Ag$_{2}$SeO$_{2}$ (R-3m, #166) / r2SCAN / shear elastic modulus: 8 GPa / Young's modulus E: 21 GPa
MoAgAsS (P-6m2, #187) / r²SCAN+rVV10 / calculated VBM–CBM gap: 0.00 eV
Y$_{2}$Mn$_{2}$Te$_{5}$ (R-3m, #166) / r²SCAN+rVV10 / net magnetization: 0.00 μ_B/atom
LaFeZn2Ga4 (P-4m2) / PBEsol / calculated VBM–CBM gap: 0.00 eV
LaPtSb (F-43m, #216) / r2SCAN / highest piezoelectric coupling k² for thickness-shear vibration: 1.4 % / largest transverse piezoelectric stress coefficient e$_{31}$,f of a film clamped in plane: 0.37 C/m2 / maximum energy harvesting figure of merit e$_{31}$,f²/ε: 0.7 GPa
monoclinic Au2ScRuO6 (No. 10) / r2SCAN / density: 8.48 g/cm3 / energy above the convex hull of competing phases: 72 meV atom⁻¹ / cohesion energy: 4.74 eV atom⁻¹ / total density of states (TDOS) at E$_{F}$: 0.21 per eV per atom
Cs2ZnSi (Cmcm) / HSE06 / calculated VBM–CBM gap: 1.03 eV
orthorhombic ErZrSbO5 (No. 54) / r²SCAN+rVV10 (remark: 4f levels left out) / calculated smallest valence-to-conduction band separation at the same k-point: 1.35 eV
ZrNb3Mn8 (Cm), double counting: fixed, bands: r2scan, kelvin: 600 / r²SCAN+DMFT at 600 K with a fixed double counting, paramagnetic / paramagnetic DMFT band gap: 0.0 eV / largest PM-state long-lived site magnetic moment along one axis calculated with DMFT: 1.13 μB / largest single-axis instantaneous local moment from dynamical mean-field theory: 2.36 μB
K2MgMn2P2F2 (I4/mmm), (103) surface / r2SCAN / surface formation energy: 0.66 J/m²
FePtTe3 (Pc), element: Fe / r²SCAN, calibrated / Mössbauer isomer shift (IS) of iron-57: 0.40 mm/s
BaFeO$_{2}$ (P3$_{1}$21, #152) / r²SCAN+U / average volume per atom: 17.0 A^3/atom
TiRu$_{2}$P$_{3}$ (Pnma, #62) / r²SCAN+rVV10 / density: 6.75 g/cm3 / energy above the convex hull of competing phases: 98 meV atom⁻¹ / cohesion energy: 5.64 eV atom⁻¹ / total density of states (TDOS) at E$_{F}$: 0.29 per eV per atom
RbLiFe$_{2}$O$_{4}$ (P-62c, #190) / r²SCAN+U / net magnetization: 0.00 μ_B/atom
Cd$_{2}$PbAs$_{2}$ (P-3m1, #164) / r²SCAN+rVV10 / bulk modulus: 59 GPa
TbHfTaN$_{4}$ (Pnma, #62) / r2SCAN / density: 10.46 g/cm3
InB (P-3m1, #164) / r2SCAN / average volume per atom: 18.0 A^3/atom
Ta$_{3}$Nb$_{2}$Fe$_{7}$ (P-3m1, #164), double counting: fixed, bands: r2scan, kelvin: 600 / r²SCAN+DMFT at 600 K with a fixed double counting / share of the density of states projected onto magnetic ions at the poorer gap edge in dynamical mean-field theory (0 if there is no gap or a wide band sets it): 0.00 %
SrAlO2F (P31c) / r2SCAN / average volume per atom: 14.9 A^3/atom
Hg$_{4}$Po$_{3}$Te (Pm, #6), (010) surface plane / r²SCAN+rVV10 / surface formation energy: 0.17 J/m²
Au$_{2}$VSb (C2/m, #12) / r²SCAN+rVV10 / calculated VBM–CBM gap: 0.00 eV
Zr$_{5}$Al$_{2}$C$_{3}$ (R-3m, #166) / r2SCAN / average volume per atom: 16.6 A^3/atom
LiBiS$_{2}$ (P-3m1, #164) / HSE06 with spin-orbit coupling / difference between the direct and fundamental band gaps (HSE06+SOC): 0.03 eV / decrease in the HSE06 bandgap on including SOC: 0.71 eV
Mg$_{4}$Si$_{2}$O$_{7}$(OH)$_{2}$ (Imm2, #44) / HSE06 / calculated VBM–CBM gap: 5.89 eV
Y$_{4}$FeTaO$_{10}$ (Pmc2$_{1}$, #26) / r²SCAN+U / ΔE$_{f}$: -3.27 eV atom⁻¹
FeNi$_{4}$Al$_{6}$ (Immm, #71) / r2SCAN / highest magnetic moment on any atom: 1.36 μB / spontaneous magnetization: 0.00 T / modulus of the electron spin polarization P(E$_{F}$): 0.00 % / energy gain of the FM state over the most stable alternative spin configuration: -68 meV per magnetic atom
Li$_{7}$Mn$_{9}$Rh$_{7}$O$_{32}$ (Cm, #8) / r²SCAN+U / average volume per atom: 10.4 A^3/atom
CoGeS3 (P42/mnm) / r2SCAN / bulk modulus: 31 GPa
BaCdAlF$_{7}$ (P2$_{1}$/c, #14) / r2SCAN / density: 5.09 g/cm3 / cohesion energy: 4.88 eV atom⁻¹
AlTiNS$_{2}$ (P-6m2, #187) / r²SCAN+rVV10 / density: 3.27 g/cm3 / energy above the convex hull of competing phases: 342 meV atom⁻¹ / cohesion energy: 5.16 eV atom⁻¹ / total density of states (TDOS) at E$_{F}$: 0.55 per eV per atom
Mg$_{3}$Fe$_{13}$V$_{8}$O$_{32}$ (C2/m, #12) / r²SCANh (remark: the magnetic order is undecided) / net magnetization: 0.00 μ_B/atom
CoRu$_{2}$ (P-3m1, #164) / r2SCAN / average volume per atom: 12.8 A^3/atom